DFT results

* Ta2FeCoNi4 (No. 65): r²SCAN+rVV10 V/N 12 Å^3/atom
* Rb4SeTe (No. 166): DFT (r2SCAN) a-axis lattice constant 5.875 angstrom, length of lattice vector c 28.77 angstrom, crystal density 3.177 g cm⁻³, mean nearest-neighbor separation 3.529 angstrom
* Ba2InO3Br (P4/nmm), -2% biaxial strain in the (001) plane: r²SCAN+D3(BJ) total energy per atom referenced to zero strain 8.107 meV per atom, average in-plane stress (tensile positive) -3.324 GPa
* RbTlPdF3Br (No. 6): AM05 energy of mixing ΔE_mix (reference states: Rb2PdF3Br and Tl2PdF3Br, both in space group Amm2) -1.188 meV per atom